Simulation summary

TaNb₂WS₈ in Pmm2, orthorhombic, Cl_{S} (next to 1 Nb and 2 Ta), 1 out of 16 by rVV10 => D(E) averaged from about 0.4 eV below to about 0.4 eV above E_F 0.478 states/eV per atom
Ta₃W₃Mo₂ in Amm2, orthorhombic, Ti_{Ta} (next to 2 Mo, 2 Ta and 4 W), 1 out of 12 by HSE06 => D(E) averaged from about 0.4 eV below to about 0.4 eV above E_F 0.568 states/eV per atom
TaIrSi in Pnma, orthorhombic, neutral Ta_{Ir}, 24-site supercell by TASK => D(E) averaged from about 0.4 eV below to about 0.4 eV above E_F 0.341 states/eV per atom
Sn₃Ge₄ in P1, triclinic, As_{Sn} (site 2 of 6), 1 out of 12 by r²SCAN => D(E) averaged from about 0.4 eV below to about 0.4 eV above E_F 0.157 states/eV per atom
TiNiGe in P31m, neutral Ge vacancy (next to 3 Ni and 6 Ti), 27-atom cell by r²SCAN => D(E) averaged from about 0.4 eV below to about 0.4 eV above E_F 0.747 states/eV per atom
AuSb₂F₁₂ in P1̄, triclinic, neutral V_{F} (site 4 of 6), 30-site supercell by LDA (remark: doubtful: the average over energy may be far from the value at the Fermi level itself, and can even change the other way) => D(E) averaged from about 0.4 eV below to about 0.4 eV above E_F 0.228 states/eV per atom
Ca₄Ag₃AuPb₈ in I4̄2m, tetragonal by GGA-PBEsol => D(E) averaged from about 0.4 eV below to about 0.4 eV above E_F 0.466 states/eV per atom, ω_max(Γ) of the simulation cell 176.2 1/cm, enthalpy of mixing ΔH_mix from the P4/nmm end members CaAgPb₂ and CaAuPb₂ -1.146 meV per atom
Gd3GaO in C222 by GGA-PBEsol => D(E) averaged from about 0.4 eV below to about 0.4 eV above E_F 1.135 states/eV per atom, maximum local spin moment 6.907 μ_B
WCrB in Pnma, orthorhombic by GGA-PBEsol => D(E) averaged from about 0.4 eV below to about 0.4 eV above E_F 0.673 states/eV per atom
Ca₂LaN₂ in R3̄m, rhombohedral, neutral V_{La}, 35-site supercell by r²SCAN+D3(BJ) (remark: doubtful: the average over energy may be far from the value at the Fermi level itself, and can even change the other way) => D(E) averaged from about 0.4 eV below to about 0.4 eV above E_F 0.207 states/eV per atom
Sr₂MgAu₃Al₄ in P4̄m2, tetragonal, neutral V_{Al} (site 2 of 3), 30-site supercell by HSE06 => D(E) averaged from about 0.4 eV below to about 0.4 eV above E_F 0.432 states/eV per atom
La3IrPt in C2/m by r²SCAN => D(E) averaged from about 0.4 eV below to about 0.4 eV above E_F 0.724 states/eV per atom
Au3Sn2Bi2 in C2/m, As substituting for Bi, 12.5% As by HSE06 => D(E) averaged from about 0.4 eV below to about 0.4 eV above E_F 0.338 states/eV per atom
Ca₃Ir₄Sn₄ in I4̄2m, tetragonal, Sb_{Sn}, 1 out of 12 by r²SCAN => D(E) averaged from about 0.4 eV below to about 0.4 eV above E_F 0.425 states/eV per atom
LuPd₂Si₂ in I4/mmm, tetragonal, neutral Pdᵢ, 25-site supercell by vdW-DF-cx => D(E) averaged from about 0.4 eV below to about 0.4 eV above E_F 0.449 states/eV per atom
AgIn in P6/mmm, neutral In-on-Ag antisite, 36-atom cell by GGA-PBEsol => D(E) averaged from about 0.4 eV below to about 0.4 eV above E_F 0.334 states/eV per atom
Ca5Bi3 in P63/mcm by TASK => D(E) averaged from about 0.4 eV below to about 0.4 eV above E_F 0.220 states/eV per atom
IrPd3Ge2Si2 in Pm, As substituting for Ge (site 2 of 2), 25% As by HSEsol => D(E) averaged from about 0.4 eV below to about 0.4 eV above E_F 0.204 states/eV per atom
FeCo₃Al₂ in P4/mmm, tetragonal by GGA-PBEsol => D(E) averaged from about 0.4 eV below to about 0.4 eV above E_F 0.491 states/eV per atom, spin polarization around the Fermi energy -7.92 %, maximum local spin moment 2.812 μ_B
Fe13Si3 in Pm-3m, Os substituting for Fe (site 3 of 4), 1 in 26 by SOGGA11 => D(E) averaged from about 0.4 eV below to about 0.4 eV above E_F 1.064 states/eV per atom, spin polarization around the Fermi energy 27.20 %, net μ_spin per cell 39.7 μ_B, maximum local spin moment 2.370 μ_B
Co₅Ni₃Si₄ in Pm, monoclinic, neutral V_{Ni} (site 2 of 3), 24-site supercell by HSE06 => D(E) averaged from about 0.4 eV below to about 0.4 eV above E_F 0.382 states/eV per atom
MgRh3In2 in P4/mmm by LDA => D(E) averaged from about 0.4 eV below to about 0.4 eV above E_F 0.301 states/eV per atom
Ta₃NbMoS₁₀ in Cm, monoclinic, Cl_{S} (site 7 of 10), 1 out of 30 by MVS (remark: doubtful: the average over energy may be far from the value at the Fermi level itself, and can even change the other way) => D(E) averaged from about 0.4 eV below to about 0.4 eV above E_F 0.493 states/eV per atom
La₂RuPt₃P₄ in P4̄m2, tetragonal, Sc_{La}, 1 out of 8 by HSE06 => D(E) averaged from about 0.4 eV below to about 0.4 eV above E_F 0.296 states/eV per atom
FeCoAs in P31m, trigonal, Mn_{Co}, 1 out of 9 by r²SCAN => D(E) averaged from about 0.4 eV below to about 0.4 eV above E_F 0.671 states/eV per atom, spin polarization around the Fermi energy -31.47 %, net μ_spin per cell 28.76 μ_B, maximum local spin moment 3.057 μ_B
Ti₂AlC in R3m, rhombohedral, neutral Al_{Ti} (site 1 of 2), 64-site supercell by r²SCAN => D(E) averaged from about 0.4 eV below to about 0.4 eV above E_F 0.400 states/eV per atom
In₂Te in P3̄m1, trigonal, I_{Te}, 1 out of 9 by HISS (remark: doubtful) => D(E) averaged from about 0.4 eV below to about 0.4 eV above E_F 0.214 states/eV per atom
Sc₂Mn₃Al in R3̄m, rhombohedral, Lu_{Sc}, 1 out of 8 by LDA => D(E) averaged from about 0.4 eV below to about 0.4 eV above E_F 1.058 states/eV per atom
Ta₃W₄Mo in P4/mmm, tetragonal, Bi_{Ta} (site 2 of 2), 1 out of 12 by MS1 => D(E) averaged from about 0.4 eV below to about 0.4 eV above E_F 0.569 states/eV per atom
Ba₂AgCu in P1̄, triclinic, neutral V_{Ag}, 32-site supercell by HSE06 => D(E) averaged from about 0.4 eV below to about 0.4 eV above E_F 0.645 states/eV per atom
Cr3Si in Pm-3n, Pd substituting for Cr, 1 in 24 by SOGGA => D(E) averaged from about 0.4 eV below to about 0.4 eV above E_F 0.778 states/eV per atom
Ba₂TiTaO₆ in Fm3̄m, cubic, Mo_{Ta}, 1 out of 4 by HSE06 => D(E) averaged from about 0.4 eV below to about 0.4 eV above E_F 0.077 states/eV per atom, maximum local spin moment 1.798 μ_B